Compound & Symmetry & Theory & ΔH$_{f}$ [eV/atom] \\
\hline
NbRh$_{2}$Fe & No. 123 & SevenNet-0 (machine-learned potential) & -0.32 \\